| compound | case | method | remark | 0/-1 CTL referenced to the VBM of amorphous InGa3Zn2O8 [eV] |
|---|---|---|---|---|
| N on O's site near the interface of amorphous Al2O3 on amorphous InGa3Zn2O8 | 1.8 Å into the amorphous Al2O3 from interface 1, at a site bonded to 2 Al + 1 Ga | TASK | one site in one model; the same calculation in HSE06 missed its lab check | 1.56 |
| near-interface Zn_Hf in an a-HfO2/a-InGa3Zn2O8 stack | 6-coordinated site (all O) in amorphous InGa3Zn2O8, 0.1 Å away from interface 1 | TASK | one site in one model; a metastable level in HSE06; the glass itself may hold the carrier; includes a wider rearrangement of the stack; not converged with the cell's size; the same calculation in HSE06 missed its lab check | 0.72 |